Calculated properties

## yttrium copper silicide YCuSi$_{3}$ (#10)
r²SCAN results
formation energy: -0.45 eV/atom

## Y2MnRh3Ge4 (P-4m2)
r²SCAN results
mean Bader charge (Y): 1.78 e
mean Bader charge (Mn): 0.55 e
mean Bader charge (Rh): -1.06 e
mean Bader charge (Ge): -0.23 e

## Zr-Pd-Pt compound Zr$_{2}$Pd$_{5}$Pt (#55)
r²SCAN results
interband ε2 (0.5 eV): 8.9
interband ε2 (0.75 eV): 9.2
interband ε2 (1 eV): 12
interband ε2 (1.25 eV): 15
interband ε2 (1.5 eV): 20
interband ε2 (2 eV): 44

## CaLa6Zn5 (Cmmm)
r²SCAN results
mean Bader basin volume (Ca): 17.1 Å³
mean Bader basin volume (La): 27.6 Å³
mean Bader basin volume (Zn): 30.1 Å³

## Fe$_{5}$O$_{12}$Si$_{3}$ (#9)
r2SCAN+U results
electron effective mass: 16.00 m_e

## Ta-Nb-Rh compound Ta$_{6}$Nb$_{5}$Rh (#71)
r²SCAN results
plasma frequency: 5.97 eV
rms Fermi velocity: 5.10 ×10⁵ m/s
resistivity times mean free path: 7.49 ×10⁻¹⁶ Ω m²
lowest plasma frequency: 5.35 eV
highest plasma frequency: 6.88 eV
resistivity times mean free path along best axis: 5.91 ×10⁻¹⁶ Ω m²

## K4CeAc3O8 (R-3m)
r2SCAN+U results
electron density of states mass: 0.38 m_e
effective density of conduction states at 300 K: 5.9e+18 per cm³
distance to the next conduction band of its spin: 0.13 eV
distance to the conduction bottom of the other spin: 0.01 eV
hole density of states mass: 16 m_e
effective density of valence states at 300 K: 1.6e+21 per cm³

## Rh-In-Sn compound RhInSn$_{3}$ (#12)
r²SCAN results
field gradient Vzz (Rh): 1.22 ×10²¹ V/m²
field gradient's asymmetry (Rh): 0.20
field gradient Vzz (In): 14.9 ×10²¹ V/m²
field gradient's asymmetry (In): 0.43
quadrupole coupling size (In): 278 MHz
highest NQR line (In): 45.6 MHz